{"formula": "Nb2MnFe2Al", "sg": "Cmcm, orthorhombic", "xc": "optB88-vdW", "remark": "doubtful: it includes the strain energy of another functional's geometry", "mixing enthalpy with respect to P63/mmc Nb2Mn3Al and P63/mmc Nb2Fe3Al [meV atom⁻¹]": -10.93}